Simulation summary

We ran r2SCAN+U on delafossite AgFeO2 (R-3m) and found that its highest magnetic moment on any atom is 4.01 Bohr magnetons, its magnetization is 0.00 T and its energy change from FM to the most stable non-FM ordering is -12 meV per magnetic atom. We ran HSE06 hybrid DFT on Ca1 K1 O4 V1 (P2_1/c) and found that its cell volume per atom is 21.6 Å3/atom. When Ca2HgAsP (Cmc21) (temperature: 800) is calculated with PET-MAD corrected by r2SCAN+rVV10, by classical dynamics, the linear thermal expansivity α averaged over 300–800 K in molecular dynamics with a DFT-corrected ML force field is 18.2 ppm/K. When Al3Ge2Sb3 (R3m) is calculated with r2SCAN meta-GGA, the net spin moment is 0.00 μB/atom. When C2 Ga1 Ti3 (P6_3/mmc) is calculated with r2SCAN meta-GGA, the shear modulus G is 137 GPa and the modulus of elasticity is 324 GPa. When NaCuO2 (C2/m) (temperature: 300) is calculated with r2SCAN+U, the c-axis lattice thermal conductivity at 300 K from the Boltzmann transport equation with r2SCAN+U is 7.44 W/m-K. We ran phonons alone in PBEsol, at 300 K, with spin-orbit coupling on Hf1 In1 N1 Sc1 (P-6m2) and found that its phonon-limited electrical resistivity at 300 K including spin-orbit coupling is 12.48 μΩ cm and its electron mean free path λ at 300 K (with SOC) is 17.8 nm. When TiF2 (P63/mmc) is calculated with HSE06 hybrid DFT, the calculated direct band gap is 2.25 eV. When Al4 Cu3 Si4 (Ibam) is calculated with r2SCAN meta-GGA, the E_f is 0.05 eV atom⁻¹. When B6 Nb1 V4 (Cmmm) is calculated with r2SCAN meta-GGA, the ratio of the second-largest to the largest principal plasma energy is 0.90, the solar absorptance α_s (flat surface) is 42 %, the daylight transmittance at a film thickness of 10 nm is 23 %, the localized surface plasmon resonance quality factor −ε_1/ε_2 at 633 nm is 0.00, the optical reflectance for 633 nm light is 53 % and the 633 nm reflectivity contrast between light polarizations is 6 points. When beta-BeO is calculated with HISS, the calculated E_g (HISS) is 10.26 eV and the calculated E_g^dir − E_g (HISS) is 0.04 eV. As measured, BeO (P63mc) has a band gap of 10.5 eV (300 K, average over anisotropy). When Ba1 Cl6 Cs2 Ge1 (Cm) is calculated with r2SCAN meta-GGA, the calculated direct band gap is 4.16 eV. When the (100) face of Al3 Cs3 O1 S1 Se4 (P-1) is calculated with r2SCAN meta-GGA, the VBM depth below vacuum is 4.64 eV. We ran r2SCAN meta-GGA on the (10-10) face of C2 Cr1 Tc2 (P6_3/mmc) (no spin) and found that its specific surface energy is 3.30 J m⁻². We ran r2SCAN meta-GGA on L10 FePd and found that its E_f is -0.12 eV atom⁻¹. We ran r2SCAN+rVV10 on Mg2 N5 Zr3 (I4/mmm) and found that its shear modulus G is 166 GPa and its modulus of elasticity is 400 GPa.